Compound, Space group, Functional, Result
CaTi2Ga4, I4/mmm, DFT (r2SCAN), shortest Ga–Ga bond length 2.67 Å; shortest Ti–Ti bond length 2.74 Å; minimum calcium–gallium bond distance d_min 2.90 Å
La2ZnIn3, Pmm2, DFT (r2SCAN), absorptive part of the interband relative permittivity at 3 eV 13; absorptive part of the interband relative permittivity at 5 eV 8.9
GdIrIn, P-62m, DFT (r2SCAN), formation enthalpy -0.77 eV per atom
RbYbF3, Pm-3m, DFT (r2SCAN), formation enthalpy -3.56 eV per atom